First-principles data

r2SCAN gives ScGa3 (P63/mmc) a bulk modulus B of 84 GPa. r2SCAN predicts that monoclinic KGd(CO3)2 (C2/c) has a bulk modulus B of 44 GPa. PBEsol gives Sc3C2F (Cmcm) a bulk modulus B of 139 GPa. r2SCAN gives monoclinic ordered PtSn0.25Si0.75 (P2_1) a bulk modulus B of 145 GPa. r2SCAN gives trigonal ZrAl4C4 (P-3m1) a bulk modulus B of 185 GPa. r²SCAN+rVV10 predicts that tetragonal ordered Sr0.75Ca0.25Bi3 (P4/mmm) has a bulk modulus B of 49 GPa. r²SCAN+U gives orthorhombic W2SiO6 (Pnma) a bulk modulus B of 138 GPa. r²SCAN+rVV10 predicts that tetragonal Sc4SbTe3 (I4/mmm) has a bulk modulus B of 70 GPa. PBEsol gives triclinic barium pyroborate (P-1) a bulk modulus B of 51 GPa. r2SCAN gives tetragonal CdZnGe2As4 (I-4) a bulk modulus B of 65 GPa. r2SCAN gives hexagonal Ni2Pt2As5 (P-6m2) a bulk modulus B of 131 GPa. r2SCAN gives MnNiAl2 (P4/mmm) a bulk modulus B of 113 GPa.